Compound  Space group  System  Method  Result
Ge2Pt2Y  Cmme  Pb incorporated on the Ge sublattice (Pb_Ge) (4-fold site), 1 in 12  BEEF-vdW  D(E) averaged from about 0.4 eV below to about 0.4 eV above E_F 0.505 states/eV per atom
Bi3C2SbY8  Amm2  -  MACE-MPA-0 (machine-learned potential)  K_0 59 GPa